Calculated properties

freestanding (111)-oriented monoclinic ZrO2 (P21/c) thin film with a thickness of 6 cation layers, clean surfaces, 2 Al substituting for Zr and 1 O vacancy per 49 Å² cell, dopants in the central layers by one-shot HSE06 on r2SCAN+rVV10 orbitals and geometries (remark: not checked against measurements) => solution energy relative to corundum and monoclinic ZrO2 1.483 eV per Al